DFT results

1. Mn2PtGa (Pmmm): DFT-PBEsol energy of formation -0.24 eV/atom
2. rhombohedral ordered In$_{0.5}$Ga$_{0.5}$Se (R3m): r2SCAN+D3(BJ) (remark: doubtful: it includes the strain energy of another functional's geometry) energy of formation -0.65 eV/atom
3. Cr2Te2O7 (Imma): PBE+U energy of formation -1.52 eV/atom
4. tetragonal barium indium niobate (P4/mmm): WC (remark: doubtful: it includes the strain energy of another functional's geometry) energy of formation -2.72 eV/atom
5. FeCo2PtNi4 (P4mm): MACE-MPA-0 (machine-learned potential) energy of formation -0.05 eV/atom
6. HfTi2VO8 (Cmm2): DFT-PBE energy of formation -2.95 eV/atom
7. Zr2Si4C5 (R-3m): PET-OMAD-S (machine-learned potential) (remark: doubtful: it includes the strain energy of another functional's geometry) energy of formation -0.24 eV/atom
8. monoclinic Hg$_5$CdSe$_6$ (Pm): DFT-PBE energy of formation -0.28 eV/atom
9. Hf2NS (Pmm2): MS2 energy of formation -1.42 eV/atom
10. tetragonal CuAsTe$_2$ (P-4m2): DFT-PBEsol energy of formation 0.11 eV/atom
11. ZrSnSe4 (I-4): MACE-MPA-0 (machine-learned potential) (remark: doubtful: it relaxed to a cell whose proportions differ from the given one's by over 8%) energy of formation -0.63 eV/atom
12. monoclinic Ga$_2$ScYN$_4$ (Cm): DFT-PBEsol (remark: doubtful: it includes the strain energy of another functional's geometry) energy of formation -0.97 eV/atom
13. cubic Ru$_3$O$_4$ (Fd-3m): DFT-PBE (remark: doubtful) energy of formation -0.42 eV/atom
14. hexagonal HfIn$_2$MgO$_6$ (P-6m2): DFT-PBE energy of formation -2.18 eV/atom
15. cubic Cs$_4$SeS$_4$ (P-43m): DFT-PBEsol energy of formation -0.74 eV/atom
16. tetragonal BFN (P4/mmm), Amm2 starting geometry: DFT (LDA) (remark: doubtful: it includes the strain energy of another functional's geometry) energy of formation -2.97 eV/atom
17. rhombohedral BiHg$_2$I (R3m): DFT-r2SCAN (remark: doubtful: it includes the strain energy of another functional's geometry) energy of formation -0.11 eV/atom
18. tetragonal Zr$_5$CN$_4$ (I4/m): revTPSS (remark: doubtful: it includes the strain energy of another functional's geometry) energy of formation -1.73 eV/atom
19. trigonal La$_2$ScYO$_6$ (P-3m1): SevenNet-0 (machine-learned potential) energy of formation -3.19 eV/atom
20. orthorhombic Zn$_2$MgTe$_3$ (Pmm2): SevenNet-0 (machine-learned potential) energy of formation -0.63 eV/atom
21. monoclinic NbTaTiN$_3$ (C2/m): DFT (LDA) energy of formation -1.89 eV/atom
22. orthorhombic AlSc$_2$YN$_4$ (Fmmm): DFT-PBEsol energy of formation -1.68 eV/atom
23. rhombohedral CrPC (R-3m): PET-OMat-S (machine-learned potential) (remark: doubtful: it includes the strain energy of another functional's geometry) energy of formation 0.44 eV/atom
24. monoclinic ordered SnS$_{1.25}$Se$_{0.75}$ (Cm), 54% unlike-species pairs, Cm ordering: DFT (LDA) energy of formation -0.43 eV/atom
25. hexagonal VNbTaN$_3$ (P-6m2), 0% unlike-species pairs, P-6m2 ordering: DFT (LDA) energy of formation -1.53 eV/atom
26. Ta3VS7Se (P3m1): PBE+D3(BJ) energy of formation -1.08 eV/atom
27. orthorhombic CrTaN$_2$ (Imm2): DFT-PBE energy of formation -0.79 eV/atom
28. boron monoarsenide, isolated sheet: PBE+D3(BJ) energy of formation 0.56 eV/atom
29. 4H-zinc(II) sulfide, initialized in form 2 of P63mc: PET-OMat-S (machine-learned potential) energy of formation -0.82 eV/atom; vs measured: ZnS (phase not stated): formation enthalpy = -206 kJ/mol (298 K)
30. monoclinic Ni$_3$PdSiGe$_3$ (Pm): SCAN (remark: doubtful: it includes the strain energy of another functional's geometry) energy of formation -0.41 eV/atom
31. orthorhombic Al$_3$B$_5$N$_8$ (Amm2): MACE-MPA-0+D3(BJ) (machine-learned potential) energy of formation -1.00 eV/atom
32. Re2N3F3 (C2): DFT-PBE (remark: doubtful: it includes the strain energy of another functional's geometry) energy of formation -0.86 eV/atom